Calculated properties

formula	system	functional	remark	log10 of an upper bound on the high-pressure rate constant in s⁻¹ (200 °C)	log10 of an upper bound on the high-pressure rate constant in s⁻¹ (300 °C)	log10 of an upper bound on the high-pressure rate constant in s⁻¹ (400 °C)
gas-phase reaction In(mmp) → In + mmp	mmp: 1-methoxy-2-methyl-2-propoxo	a collision-limit estimate on r2SCAN-D4//PBE0-D3(BJ)	not checked against measurements; spin-orbit coupling is treated only roughly	-21.6	-14.9	-10.2
gas-phase reaction B(NMe2)(OH)2 → B(NMe2)(OH) + OH	-	a collision-limit estimate on ωB97M-V//PBE0-D3(BJ)	not checked against measurements	-47.9	-36.3	-28.1
the gas-phase reaction GeMe3I → GeMe3 + I	-	a collision-limit estimate on ωB97M(2)//PBE0-D3(BJ)	not checked against measurements	-17.6	-11.7	-7.5
gas-phase reaction TaCl4(OiPr) → TaCl3(OiPr) + Cl	-	a collision-limit estimate on ωB97M-V//PBE0-D3(BJ)	not checked against measurements	-23.4	-16.3	-11.2